Simulation summary

[PBE+rVV10L] ZrSnTe4, atomically thin sheet, under an in-plane biaxial strain of +2%: work function = 5.40 eV
[PBE] ordered SnSe0.75S0.25Te, atomically thin sheet, under an in-plane biaxial strain of +2% (remark: doubtful): work function = 5.62 eV
[PBE] ordered W0.5Mo0.5Te2, atomically thin sheet: work function = 4.39 eV
[LDA] VCoS2Br2, atomically thin sheet (remark: doubtful): work function = 5.13 eV
[PBE] Pd5VBr2, atomically thin sheet: work function = 4.63 eV
[rev-vdW-DF2] GeSc2SeTe3, atomically thin sheet (remark: doubtful): work function = 4.99 eV
[LDA] WReSe4, sheet, +1.2% biaxial strain in its plane: work function = 5.04 eV
[PBEsol] Sn3NbS8, atomically thin sheet, under an in-plane biaxial strain of +1%: work function = 6.02 eV